Calculated properties

MnAgRb₂F₆ (No. 225) by PBE+U => cell parameter a 8.749 Å
Ce₂AsN₂ (No. 139), 2 GPa by r²SCAN => cell parameter a 3.859 Å, lattice parameter c 12.73 Å, crystal density 6.714 g/cm3, average nearest-neighbor distance 2.478 Å, mean bond length between the Ce site and its 4 nearest neighbours 2.247 Å
In₂Ni₃Sb₂ (No. 8) by PBE => cell parameter a 12.39 Å, cell length b 4.069 Å, lattice parameter c 5.291 Å, crystal density 8.361 g/cm3, average nearest-neighbor distance 2.597 Å, conventional unit-cell parameter β 104.9 degrees
ScYLa₂O₆ (No. 38) by PBEsol => cell parameter a 3.749 Å, cell length b 9.273 Å, lattice parameter c 8.484 Å, crystal density 5.716 g/cm3, average nearest-neighbor distance 2.194 Å, minimum first-shell distance around La 2.362 Å